DFT results

monoclinic Ge3SSeTe (space group Cm, #8), (0 1 0) facet, 7.9 Å film by r2SCAN+rVV10 => calculated band gap 0.90 eV
Al$_3$As$_6$BGa$_2$ (space group Cm), neutral Ga$_{i}$ center, 72-site supercell, all Δμ = 0 relative to the elemental phases by HSE06 (remark: doubtful: it includes the strain energy of another functional's geometry) => formation energy 1.41 eV
Pt$_4$Sc$_5$Zn(101) surface (space group P4/mmm), slab thickness = 13.0 Å by PBEsol => work function 3.95 eV
AsCuZn(110) surface (space group F$\bar{4}$3m), slab thickness = 8.1 Å by LDA => density of states within about 0.2 eV of the Fermi level 0.198 states/eV per atom
Al$_2$Hf$_3$(100) surface (space group P4$_2$/mnm), slab thickness = 15.0 Å by mBEEF => work function 3.84 eV
BNi$_6$Sc$_2$(111) surface (space group Fm$\bar{3}$m), slab thickness = 8.6 Å by r²SCAN => work function 4.41 eV
Au$_4$SnSr (space group F$\bar{4}$3m) by r²SCAN => lattice constant a 8.022 Å
NiPt$_4$ (space group I4/m), neutral v$_{Ni}$ center, periodic cell with 30 atoms by HSE06 => net spin moment of the cell 16.61 μB, largest spin moment on one atom 1.415 μB
Ni4Zn (space group R-3m), (10-11) surface, 6.5 Å film by PBEsol => density of states within about 0.2 eV of the Fermi level 1.424 states/eV per atom, spin polarisation near the Fermi level -63.80 %, largest spin moment on one atom 0.765 μB
L12 titanium trialuminide, Nb$_{Al}$ center, sublattice concentration 1/24 by PBEsol => density of states within about 0.4 eV of the Fermi level 0.520 states/eV per atom
As$_3$Sc$_2$Ti (space group I4/mmm) by r²SCAN => lattice constant a 3.804 Å, lattice constant c 16.08 Å, density 5.173 g/cm³, mean distance to the nearest neighbour 2.648 Å, shortest distance between two atoms 2.613 Å
AgGaOS (space group I2$_1$2$_1$2$_1$) by SevenNet-l3i5 (machine-learned potential) => formation energy -0.81 eV/atom
InNScZr$_2$ (space group P4/mmm), neutral Sc$_{Zr}$ center, 30-site supercell, all Δμ = 0 relative to the elemental phases by HSE06 (remark: doubtful: it includes the strain energy of another functional's geometry) => formation energy -0.61 eV
La2Sb (space group I4/mmm) by WC => calculated band gap 0.00 eV [lab value: band gap = 0 eV (a metal, no gap)]
Pd$_5$Ti$_3$ (space group P4/mmm), Sn$_{Pd}$ center (next to 2 Pd and 8 Ti), sublattice concentration 1/20 by r²SCAN => density of states within about 0.4 eV of the Fermi level 0.662 states/eV per atom
YRh5SnP2 (space group P4/mmm), neutral N interstitial, 36-atom cell, from the pure elements by PET-OMAD-S (machine-learned potential) => formation energy 0.79 eV